GGA-PBEsol predicts that GeBiSbTe4 (space group C2/m) (-1.6% (001) biaxial strain) (remark: doubtful: the average over energy may be far from the value at the Fermi level itself, and can even change the other way) has a density of states within about 0.4 eV of the Fermi level of 0.443 states/eV per atom.

GGA-PBE gives In2HfTiSi2 (space group P-3m1) a density of states within about 0.2 eV of the Fermi level of 0.791 states/eV per atom.